Simulation summary

Na3YCl6 (R-3), (11-20) surface, 7.0 Å film by r2SCAN -> EA 2.10 eV
(110) cubic ordered Sn0.5Ge0.5 surface (F-43m, cubic), H-passivated thin film, t = 8.6 Å by PBE+SOC -> EA 3.75 eV
Si3N4, film, in (0001) orientation,, thickness of about 7 Å, with substitution of the outermost N by As by PW91 -> EA 4.23 eV
(010) orthorhombic ZnGeN2 surface (Pna21, orthorhombic), 12.8-Å-thick slab by PBEsol -> EA 4.39 eV